With ωB97X-D3(BJ), we obtain for the gas-phase oxidative addition NbCp(CO)3 + Si2H6 → Nb(SiH3)2Cp(CO)3 a ΔS$_{rxn}$ at 298 K and 1 bar of -191.2 J/(mol K) and a zero-point energy correction to the reaction enthalpy of 12.6 kJ mol⁻¹.
With ωB97X-D3(BJ), we obtain for the gas-phase abstraction Pt(CH3)2(cod) + H → Pt(CH2)(CH3)(cod) + H2 (cod: 1,5-cyclooctadiene) a ΔS$_{rxn}$ at 298 K and 1 bar of 23.6 J/(mol K) and a zero-point energy correction to the reaction enthalpy of -8.0 kJ mol⁻¹.
Calculations on the gas-phase reaction of PtCl2(CO)2 with CH3OH giving the oxidative-addition product PtH(CH3O)Cl2(CO)2 with ωB97X-D3(BJ) yield a ΔS$_{rxn}$ at 298 K and 1 bar of -151.1 J/(mol K) and a zero-point energy correction to the reaction enthalpy of -1.4 kJ mol⁻¹.
With ωB97X-D3(BJ), we obtain for the silyl-transfer reaction TaF$_5$ + Si$_2$H$_6$ → Ta(SiH$_3$)F$_4$ + SiH$_3$F in the gas phase a ΔS$_{rxn}$ at 298 K and 1 bar of 21.3 J/(mol K) and a zero-point energy correction to the reaction enthalpy of 1.5 kJ mol⁻¹.
Calculations on the gas-phase reaction Si(CH3)3(OCH3) + C6H5OH → Si(CH3)3(OC6H5) + CH3OH (second reactant: a molecular model of a phenolic hydroxyl; surface modeled: an oxidised carbon mask, or a resist) with ωB97X-D3(BJ) yield a ΔS$_{rxn}$ at 298 K and 1 bar of -17.4 J/(mol K) and a zero-point energy correction to the reaction enthalpy of -0.9 kJ mol⁻¹.
Calculations on the gas-phase ligand exchange Ir(hfac)(CO)2 + AlH3 → IrH(CO)2 + AlH2(hfac) (hfac: hexafluoroacetylacetonate) with ωB97X-D3(BJ) yield a ΔS$_{rxn}$ at 298 K and 1 bar of 40.2 J/(mol K) and a zero-point energy correction to the reaction enthalpy of 6.3 kJ mol⁻¹.
With ωB97X-D3(BJ), we obtain for the gas-phase reaction MoH2Cp2 + Si(OSiH3)3 → MoHCp2 + SiH(OSiH3)3 (second reactant: a molecular model of an E′ centre, which is a threefold Si with an unpaired electron; surface modeled: silica) a ΔS$_{rxn}$ at 298 K and 1 bar of -16.9 J/(mol K) and a zero-point energy correction to the reaction enthalpy of 1.5 kJ mol⁻¹.
Calculations on the gas-phase reaction Hf(CH3)2Cp2 + Si(OH)2(OSiH3)2 → Hf(OSi(OH)(OSiH3)2)(CH3)Cp2 + CH4 (second reactant: a molecular model of a geminal silanol; surface modeled: silica) with ωB97X-D3(BJ) yield a ΔS$_{rxn}$ at 298 K and 1 bar of -73.8 J/(mol K) and a zero-point energy correction to the reaction enthalpy of 3.6 kJ mol⁻¹.
Calculations on the gas-phase silylation NiCp2 + SiH4 → Ni(SiH3)Cp + CpH with ωB97X-D3(BJ) yield a ΔS$_{rxn}$ at 298 K and 1 bar of 71.4 J/(mol K) and a zero-point energy correction to the reaction enthalpy of 6.0 kJ mol⁻¹.
Calculations on the gas-phase insertion ZrF4 + SiCl2 → Zr(SiCl2F)F3 with ωB97X-D3(BJ) yield a ΔS$_{rxn}$ at 298 K and 1 bar of -146.2 J/(mol K) and a zero-point energy correction to the reaction enthalpy of 6.2 kJ mol⁻¹.
Calculations on the gas-phase ligand exchange TiCl4 + AlH(CH3)2 → TiHCl3 + Al(CH3)2Cl with ωB97X-D3(BJ) yield a ΔS$_{rxn}$ at 298 K and 1 bar of 16.7 J/(mol K) and a zero-point energy correction to the reaction enthalpy of 0.9 kJ mol⁻¹.
Calculations on the oxo-transfer reaction WOF$_4$ + CO → WF$_4$ + CO$_2$ in the gas phase with ωB97X-D3(BJ) yield a ΔS$_{rxn}$ at 298 K and 1 bar of 7.8 J/(mol K) and a zero-point energy correction to the reaction enthalpy of 6.1 kJ mol⁻¹.
Calculations on the gas-phase oxidative addition Rh(acac) + SiH2Cl2 → RhH(SiHCl2)(acac) (acac: acetylacetonate) with ωB97X-D3(BJ) (remark: a ground state's spin is unsure; the bond is only partly broken in the product) yield a ΔS$_{rxn}$ at 298 K and 1 bar of -188.5 J/(mol K) and a zero-point energy correction to the reaction enthalpy of 6.2 kJ mol⁻¹.
With ωB97X-D3(BJ), we obtain for the silyl-transfer reaction MoO$_2$Br$_2$ + SiH$_4$ → MoO$_2$(SiH$_3$)Br + HBr in the gas phase (remark: a species has a lower, rearranged form) a ΔS$_{rxn}$ at 298 K and 1 bar of 20.1 J/(mol K) and a zero-point energy correction to the reaction enthalpy of -4.3 kJ mol⁻¹.
With ωB97X-D3(BJ), we obtain for the gas-phase reaction of TiBr4 with (CH3)2NNH2 to form Ti(CH3N(CH3)NH)Br3 by proton transfer and HBr elimination a ΔS$_{rxn}$ at 298 K and 1 bar of -15.4 J/(mol K) and a zero-point energy correction to the reaction enthalpy of -13.8 kJ mol⁻¹.
With ωB97X-D3(BJ), we obtain for the gas-phase abstraction MoH2Cp2 + CH3 → MoHCp2 + CH4 a ΔS$_{rxn}$ at 298 K and 1 bar of 1.3 J/(mol K) and a zero-point energy correction to the reaction enthalpy of 14.2 kJ mol⁻¹.
Calculations on the silyl-transfer reaction NbF$_5$ + SiH$_2$Cl$_2$ → Nb(SiHCl$_2$)F$_4$ + HF in the gas phase with ωB97X-D3(BJ) yield a ΔS$_{rxn}$ at 298 K and 1 bar of 0.0 J/(mol K) and a zero-point energy correction to the reaction enthalpy of -2.0 kJ mol⁻¹.
With ωB97X-D3(BJ), we obtain for the gas-phase ligand exchange via proton transfer IrF$_6$ + (CH$_3$)$_3$CNH$_2$ → Ir((CH$_3$)$_3$CNH)F$_5$ + HF (remark: spin-contaminated) a ΔS$_{rxn}$ at 298 K and 1 bar of -8.9 J/(mol K) and a zero-point energy correction to the reaction enthalpy of -11.4 kJ mol⁻¹.
With ωB97X-D3(BJ), we obtain for the gas-phase reaction Ru(EtCp)(dmpd) + Si(OH)(NH2)3 → Ru(OSi(NH2)3)(dmpd) + EtCpH (second reactant: a molecular model of a silanol on nitride; surface modeled: silicon nitride; EtCpH: 1-ethylcyclopentadiene, dmpd: 2,4-dimethylpentadienyl) (remark: the new group bends back onto the metal, which a surface may not allow) a ΔS$_{rxn}$ at 298 K and 1 bar of 10.4 J/(mol K) and a zero-point energy correction to the reaction enthalpy of -0.8 kJ mol⁻¹.
With ωB97X-D3(BJ), we obtain for the gas-phase protolysis Rh(acac)(cod) + HI → Rh(cod)I + Hacac (Hacac: acetylacetone (enol), acac: acetylacetonate, cod: 1,5-cyclooctadiene) a ΔS$_{rxn}$ at 298 K and 1 bar of 54.3 J/(mol K) and a zero-point energy correction to the reaction enthalpy of 11.9 kJ mol⁻¹.
Calculations on the gas-phase reaction MoO2Br2 + SiF(OH)(OSiH3)2 → MoO(OSiF(OSiH3)2)(OH)Br2 (second reactant: a molecular model of a silanol beside a fluoride; surface modeled: silica) with ωB97X-D3(BJ) yield a ΔS$_{rxn}$ at 298 K and 1 bar of -221.9 J/(mol K) and a zero-point energy correction to the reaction enthalpy of 7.1 kJ mol⁻¹.
With ωB97X-D3(BJ), we obtain for the gas-phase reaction HfCpCl3 + SiH(OSiH3)3 → Hf(Si(OSiH3)3)CpCl2 + HCl (second reactant: a molecular model of a hydride; surface modeled: silica) a ΔS$_{rxn}$ at 298 K and 1 bar of -37.1 J/(mol K) and a zero-point energy correction to the reaction enthalpy of -7.6 kJ mol⁻¹.
With ωB97X-D3(BJ), we obtain for the bimolecular gas-phase exchange MoF$_6$ + Al(C$_2$H$_5$)$_3$ → Mo(C$_2$H$_5$)F$_5$ + Al(C$_2$H$_5$)$_2$F a ΔS$_{rxn}$ at 298 K and 1 bar of 25.8 J/(mol K) and a zero-point energy correction to the reaction enthalpy of 5.5 kJ mol⁻¹.
Calculations on the gas-phase reaction Hf(CH3)2Cp2 + SiH(OSiH3)3 → HfH(CH3)2Cp + Si(OSiH3)3(cyclo[CHCHCHCHCH]) (second reactant: a molecular model of a hydride; surface modeled: silica) with ωB97X-D3(BJ) yield a ΔS$_{rxn}$ at 298 K and 1 bar of 38.1 J/(mol K) and a zero-point energy correction to the reaction enthalpy of -15.6 kJ mol⁻¹.
Calculations on the silyl-transfer reaction RhCl3 + SiH4 → Rh(SiH3)Cl2 + HCl in the gas phase with ωB97X-D3(BJ) (remark: a ground state's spin is unsure) yield a ΔS$_{rxn}$ at 298 K and 1 bar of 22.6 J/(mol K) and a zero-point energy correction to the reaction enthalpy of -0.8 kJ mol⁻¹.
With ωB97X-D3(BJ), we obtain for the gas-phase ligand exchange via proton transfer NbF$_5$ + CH$_3$CH(CH$_3$)OH → Nb(CH$_3$CH(CH$_3$)O)F$_4$ + HF a ΔS$_{rxn}$ at 298 K and 1 bar of -23.4 J/(mol K) and a zero-point energy correction to the reaction enthalpy of -6.7 kJ mol⁻¹.
Calculations on the gas-phase reaction HN(CH3)2 + Si(OCH3)(OSiH3)3 → CH3OH + Si(OSiH3)3(N(CH3)2) (second reactant: a molecular model of a methoxy group; surface modeled: silica) with ωB97X-D3(BJ) yield a ΔS$_{rxn}$ at 298 K and 1 bar of -12.1 J/(mol K) and a zero-point energy correction to the reaction enthalpy of -2.5 kJ mol⁻¹.
Calculations on the gas-phase reaction of IrCl(CO)3 with HCl giving the oxidative-addition product IrHCl2(CO)3 with ωB97X-D3(BJ) (remark: the path may end in a higher isomer of the product) yield a ΔS$_{rxn}$ at 298 K and 1 bar of -146.0 J/(mol K) and a zero-point energy correction to the reaction enthalpy of 10.4 kJ mol⁻¹.
Calculations on the gas-phase reaction of PtCl2(CO) with SiH4 giving the oxidative-addition product PtH(SiH3)Cl2(CO) with ωB97X-D3(BJ) (remark: a species has a lower, rearranged form; the bond is only partly broken in the product) yield a ΔS$_{rxn}$ at 298 K and 1 bar of -140.2 J/(mol K) and a zero-point energy correction to the reaction enthalpy of 10.3 kJ mol⁻¹.
Calculations on the gas-phase abstraction Cu(iPr-amd) + OH → Cu(CH3CH(CH3)NC(CH2)NCH(CH3)CH3) + H2O (iPr-amd: N,N'-diisopropylacetamidinate) with ωB97X-D3(BJ) yield a ΔS$_{rxn}$ at 298 K and 1 bar of -0.1 J/(mol K) and a zero-point energy correction to the reaction enthalpy of -2.8 kJ mol⁻¹.
Calculations on the gas-phase ligand exchange ZrCl4 + AlH(CH3)2 → ZrHCl3 + Al(CH3)2Cl with ωB97X-D3(BJ) yield a ΔS$_{rxn}$ at 298 K and 1 bar of 13.9 J/(mol K) and a zero-point energy correction to the reaction enthalpy of 0.7 kJ mol⁻¹.
With ωB97X-D3(BJ), we obtain for the gas-phase abstraction WBr5 + H → WBr4 + HBr a ΔS$_{rxn}$ at 298 K and 1 bar of 35.3 J/(mol K) and a zero-point energy correction to the reaction enthalpy of 12.9 kJ mol⁻¹.